Calculated properties

MgCd6O7 (magnesium cadmium oxide) (C2/m) by MACE-MPA-0 (machine-learned potential) (remark: without LO-TO splitting) => maximum zone-center phonon frequency (no LO-TO splitting) 445 cm-1
KHfPBr2 (P-6m2) by DFT (r2SCAN) (remark: without LO-TO splitting) => maximum zone-center phonon frequency (no LO-TO splitting) 323 cm-1
Na2O (sodium oxide) (Pn-3m), on the lattice of Ag2O by SevenNet-0 (machine-learned potential) (remark: without LO-TO splitting) => maximum zone-center phonon frequency (no LO-TO splitting) 536 cm-1
Mg5Cd2O7 (magnesium cadmium oxide) (C2/m) by SevenNet-0 (machine-learned potential) (remark: without LO-TO splitting) => maximum zone-center phonon frequency (no LO-TO splitting) 548 cm-1